MoGaAs (I4mm), +0.8% biaxial strain in the (110) plane by DFT (PBEsol) → mean atomic volume 15.1 Å³ per atom
Ca2CrO4 (I4/mmm), +3% biaxial strain in the (001) plane by DFT (PBE) → out-of-plane strain ε⊥ for the (001) orientation -2.239 %
BiCuSeO (P4/nmm), at 10 GPa by DFT-LDA → calculated bandgap energy 0.37 eV [measured: BiCuSeO (ZrCuSiAs type, P4/nmm) at ambient pressure: band gap 0.8 eV]
Hf2ZrCN2 (C2), C2 order by DFT (r2SCAN) → electronic density of states near the Fermi level (within about 0.4 eV) 0.254 states/eV per atom